DFT results

Task: estimate the r2SCAN+rVV10 result for SnS-structured monolayer PbSnSeTe with Sn and Se uppermost and Pb and Te lowermost (relaxed from a polar start) (remark: not checked against measurements; another form is lower than the polar one).
Answer: effective charge per metal atom averaged over the polar displacement 4.7 e